DFT-r2SCAN gives Ti2Ir3Al in Cmmm a reflectivity at 450 nm of 50 %, a reflectivity at 550 nm of 47 %, a reflectivity at 633 nm of 46 % and a reflectivity at 650 nm of 45 %.

DFT-r2SCAN predicts that Sc4NiPd2Ag in R-3m has a reflectivity at 450 nm of 28 %, a reflectivity at 550 nm of 38 %, a reflectivity at 633 nm of 48 % and a reflectivity at 650 nm of 50 %.

DFT-r2SCAN predicts that Sc8Co2Ru in C2/m has a reflectivity at 450 nm of 52 %, a reflectivity at 550 nm of 51 %, a reflectivity at 633 nm of 49 % and a reflectivity at 650 nm of 49 %.

DFT-r2SCAN predicts that TiTa5C4 in C2/m has a reflectivity at 450 nm of 47 %, a reflectivity at 550 nm of 49 %, a reflectivity at 633 nm of 51 % and a reflectivity at 650 nm of 51 %.

DFT-r2SCAN gives HfAg2Zn3 in P6/mmm a reflectivity at 450 nm of 49 %, a reflectivity at 550 nm of 55 %, a reflectivity at 633 nm of 62 % and a reflectivity at 650 nm of 62 %.

DFT-r2SCAN predicts that Sc2CoZn in P4/mmm has a reflectivity at 450 nm of 42 %, a reflectivity at 550 nm of 45 %, a reflectivity at 633 nm of 43 % and a reflectivity at 650 nm of 43 %.

DFT-r2SCAN predicts that ScPtCu4 in F-43m has a reflectivity at 450 nm of 58 %, a reflectivity at 550 nm of 50 %, a reflectivity at 633 nm of 46 % and a reflectivity at 650 nm of 48 %.

DFT-r2SCAN gives YScInAl in P4mm a reflectivity at 450 nm of 57 %, a reflectivity at 550 nm of 59 %, a reflectivity at 633 nm of 58 % and a reflectivity at 650 nm of 58 %.

DFT-r2SCAN gives Mg3Pd2Ga2 in R-3m a reflectivity at 450 nm of 55 %, a reflectivity at 550 nm of 55 %, a reflectivity at 633 nm of 68 % and a reflectivity at 650 nm of 70 %.

DFT-r2SCAN gives Hf3Cu in P4/mmm a reflectivity at 450 nm of 49 %, a reflectivity at 550 nm of 60 %, a reflectivity at 633 nm of 59 % and a reflectivity at 650 nm of 59 %.

DFT-r2SCAN predicts that WCr2Ga in P4/mmm has a reflectivity at 450 nm of 53 %, a reflectivity at 550 nm of 56 %, a reflectivity at 633 nm of 53 % and a reflectivity at 650 nm of 52 %.

DFT-r2SCAN predicts that Nb5Ir4Ga in P4/mmm has a reflectivity at 450 nm of 58 %, a reflectivity at 550 nm of 57 %, a reflectivity at 633 nm of 55 % and a reflectivity at 650 nm of 54 %.

DFT-r2SCAN gives Nb5S2 in C2/c a reflectivity at 450 nm of 56 %, a reflectivity at 550 nm of 57 %, a reflectivity at 633 nm of 58 % and a reflectivity at 650 nm of 58 %.

DFT-r2SCAN gives Y3AuZn8 in R3m a reflectivity at 450 nm of 57 %, a reflectivity at 550 nm of 60 %, a reflectivity at 633 nm of 63 % and a reflectivity at 650 nm of 64 %.

DFT-r2SCAN predicts that Fe2Ni in Immm has a reflectivity at 450 nm of 56 %, a reflectivity at 550 nm of 59 %, a reflectivity at 633 nm of 57 % and a reflectivity at 650 nm of 57 %.

r²SCAN+rVV10 predicts that rock-salt mercury(II) telluride in Fm-3m has a reflectivity at 450 nm of 71 %, a reflectivity at 550 nm of 62 %, a reflectivity at 633 nm of 54 % and a reflectivity at 650 nm of 53 %.